Simulation summary

formula; case; theory; remark; energy of mixing from HAlO2 and HAlS2 as such sheets [meV/atom]
HAlSO; 2D form; GGA-PBEsol; doubtful: the cell and its end members may not have kept one structure; -6.064